Computed values

Rh2Co2NiPtAl6 (Imm2, No. 44) was studied in DFT (PBEsol), where its net magnetization equals 0.12 μ_B/atom.
Within DFT (PBE), a slab model of the (001) surface of Fe4Ni (thickness ≈ 7 Å) is found to have a net magnetization of 2.36 μ_B/atom.
The (110) surface plane of Heusler MnFe2Si (t_film = 5.8 Å) was studied in DFT-LDA, where its net magnetization equals 0.53 μ_B/atom.
A sheet of 1T-FeCl2 (P-3m1) (3 layers) was studied in rev-vdW-DF2, where its net magnetization equals 1.33 μ_B/atom.
A slab model of the (0001) surface of RhPd2 (roughly 14 Å in thickness, a {111} face of the cubic parent, outermost palladium substituted with copper) was studied in DFT (PBEsol) (remark: doubtful: the smearing may have much effect on the result), where its net magnetization equals 0.00 μ_B/atom.
Within DFT (PBE), a slab model of the (101) surface of NiFe (around 8 angstroms thick, outermost iron swapped out for manganese) is found to have a net magnetization of 1.90 μ_B/atom.
The (11-20) surface plane of Cr2SbTe (P-6m2, No. 187) (t_film = 8.0 Å) was studied in DFT (PBEsol), where its net magnetization equals 1.62 μ_B/atom.
Na2CeYSe4 (C2/m, No. 12) was studied in r2SCAN meta-GGA, where its net magnetization equals 0.12 μ_B/atom.
Sr2Ba2IrRhO8 (Amm2, No. 38) was studied in DFT (PBE), where its net magnetization equals 0.12 μ_B/atom.
Fe2ZnGe (P4/mmm, No. 123) was studied in DFT-LDA, where its net magnetization equals 0.38 μ_B/atom.
Within DFT (PBE), the (110) surface of CoFe (Pm-3m) (4.0 Å film) is found to have a net magnetization of 2.24 μ_B/atom.
The (100) surface of Sr2NiMoO6 (I4/m) (8.4 Å film) was studied in DFT (PBE) (remark: not the ground state), where its net magnetization equals 0.15 μ_B/atom.
Within r2SCAN meta-GGA, TiVO4 (Cm, No. 8) is found to have a net magnetization of 0.17 μ_B/atom.
The (100) surface plane of K4IrO4 (I4/m, No. 87) (t_film = 15.6 Å) was studied in DFT (PBEsol), where its net magnetization equals 0.33 μ_B/atom.
The (001) surface of MnAu2 (I4/mmm) (4.3 Å film) was studied in DFT (PBEsol), where its net magnetization equals 1.48 μ_B/atom.
Within r2SCAN+rVV10, manganese phosphorus triselenide (R-3, No. 148) (remark: not the ground state) is found to have a net magnetization of 1.00 μ_B/atom.
Within DFT (PBE), Mn9Ag2IrN3 (P-3m1) is found to have a net magnetization of 1.98 μ_B/atom.
The (001) surface of bcc Fe (Im-3m) (4.2 Å film) was studied in DFT (PBE), where its net magnetization equals 2.80 μ_B/atom.
Within DFT (PBE), the (010) surface of Fe3CoPtNi (Amm2) (5.6 Å film) is found to have a net magnetization of 1.94 μ_B/atom.
A (100) film of MnP (about 8 Å thick, with Te for the outermost P) was studied in DFT (PBE), where its net magnetization equals 1.20 μ_B/atom.
Within DFT (PBEsol), Ta2MoCo (Fm-3m, No. 225) is found to have a net magnetization of 0.24 μ_B/atom.
Within DFT (PBEsol), RhCo (P63/mmc) is found to have a net magnetization of 1.14 μ_B/atom.
Within DFT-LDA, a nanosheet of vanadium(III) oxybromide (Pmmn, No. 59) (2 monolayers) is found to have a net magnetization of 0.67 μ_B/atom.
Within DFT (PBE), Fe2CoNi (Pmmm, No. 47) is found to have a net magnetization of 1.86 μ_B/atom.